formula	case	method	remark	shortest bond from adsorbate Cl to surface Mo [Å]
HCl on bare beta-Mo2N(001)	0.69 intact molecules per nm²	rev-vdW-DF2	the surface is metastable, as it has a lower form; at best metastable, as a reacted form is lower in r2SCAN+rVV10	2.70
InCl3 adsorption complex on clean Mo(110)	coverage 0.89 per nm², reacted: split into In (on Mo) and 3 × Cl (on Mo), 3 In-Cl bonds opened	vdW-DF2	-	2.57